Simulation summary

| compound | space group | case | method | result |
|---|---|---|---|---|
| TiNb2Mo3 | Cmmm | (010) in-plane biaxial strain of +0.75% | r2SCAN | longest Mo bond length in the first coordination shell 2.790 Å; strain along the (010) plane normal -1.110 % |
| NbW3Mo | Fmm2 | at 2 GPa | r2SCAN | longest Mo bond length in the first coordination shell 2.753 Å; volume change -0.699 % |
| V7Mo2 | C2/m | +1.5% biaxial strain in the (100) plane | r2SCAN | longest Mo bond length in the first coordination shell 2.644 Å; strain along the (100) plane normal -1.410 % |
| BaSe2Mo2O11 | Cmc21 | (010) in-plane biaxial strain of +2.25% | PBEsol | longest Mo bond length in the first coordination shell 2.205 Å; strain along the (010) plane normal -2.708 % |
| Mo2Co5Rh | Amm2 | (010) in-plane biaxial strain of +2% | PBEsol | longest Mo bond length in the first coordination shell 2.677 Å; strain along the (010) plane normal -1.354 % |
| MoFe2B4 | Immm | (001) in-plane biaxial strain of +1% | r2SCAN | longest Mo bond length in the first coordination shell 2.442 Å; strain along the (001) plane normal -0.449 % |
| Mo3S4Se2 | Cm | (001) in-plane biaxial strain of +1.5% | HSE06+D3 | longest Mo bond length in the first coordination shell 2.510 Å; strain along the (001) plane normal -1.309 % |
| WMoSSe3 | P21/m | at 0.5 gigapascals | r2SCAN+D3(BJ) | longest Mo bond length in the first coordination shell 2.535 Å; volume change -1.094 % |
| Mo4WAl | C2/m | (001) in-plane biaxial strain of -2% | r2SCAN | longest Mo bond length in the first coordination shell 3.254 Å; strain along the (001) plane normal 1.714 % |
| molybdenum diselenide (MoSe2) | C2/m | (100) in-plane biaxial strain of +1.5% | r2SCAN+rVV10 | longest Mo bond length in the first coordination shell 2.834 Å; strain along the (100) plane normal -2.372 % |
| Mo2IrPt5 | Amm2 | (001) in-plane biaxial strain of -1% | r2SCAN | longest Mo bond length in the first coordination shell 2.792 Å; strain along the (001) plane normal 0.920 % |
| MgTeMoO6 | P21212 | - | r2SCAN+rVV10 | longest Mo bond length in the first coordination shell 1.860 Å |